Calculations on C12H11N3O5 (space group No. 4) with r2SCAN+rVV10 yield a linear pressure coefficient of E_g of -107 meV/GPa, a theoretical volume deformation potential of the band gap a_V of 1.49 eV, a theoretical change in the smallest direct energy gap per unit volumetric strain of 1.40 eV and a K of 14.0 GPa.
With r2SCAN+rVV10, we obtain for manganese bismuth selenide (space group No. 227) a linear pressure coefficient of E_g of 8.3 meV/GPa, a theoretical volume deformation potential of the band gap a_V of -0.46 eV, a theoretical change in the smallest direct energy gap per unit volumetric strain of -0.34 eV, a volume scaling exponent of the magnetic moment of 0.16 and a K of 55.7 GPa.
With r2SCAN+rVV10, we obtain for SnNSe (space group No. 14) a linear pressure coefficient of E_g of 1.7 meV/GPa, a theoretical volume deformation potential of the band gap a_V of -0.02 eV, a theoretical change in the smallest direct energy gap per unit volumetric strain of -0.30 eV and a K of 10.5 GPa.
Calculations on MgPt(BO3)2 (space group No. 148) with r²SCAN yield a linear pressure coefficient of E_g of 10.9 meV/GPa, a theoretical volume deformation potential of the band gap a_V of -1.70 eV, a theoretical change in the smallest direct energy gap per unit volumetric strain of -2.60 eV and a K of 157 GPa.
With r2SCAN+rVV10, we obtain for C8H8AgN3O3 (space group P-1) a linear pressure coefficient of E_g of -9.4 meV/GPa, a theoretical volume deformation potential of the band gap a_V of 0.18 eV, a theoretical change in the smallest direct energy gap per unit volumetric strain of 0.18 eV and a K of 19.5 GPa.
Calculations on MgCr3(SO4)6 (space group R3) with r2SCAN+U yield a linear pressure coefficient of E_g of 2.1 meV/GPa, a theoretical volume deformation potential of the band gap a_V of -0.12 eV, a theoretical change in the smallest direct energy gap per unit volumetric strain of -0.40 eV, a volume scaling exponent of the magnetic moment of 0.21 and a K of 55.0 GPa.
Calculations on BaSrFe4O8 (space group No. 36) with r2SCAN+U yield a linear pressure coefficient of E_g of -11.5 meV/GPa, a theoretical volume deformation potential of the band gap a_V of 0.85 eV, a theoretical change in the smallest direct energy gap per unit volumetric strain of 0.83 eV, a volume scaling exponent of the magnetic moment of 0.08 and a K of 73.9 GPa.
Calculations on FeSi4P4 (space group P1) with r²SCAN yield a linear pressure coefficient of E_g of 4.2 meV/GPa, a theoretical volume deformation potential of the band gap a_V of -0.50 eV, a theoretical change in the smallest direct energy gap per unit volumetric strain of -0.11 eV and a K of 120 GPa.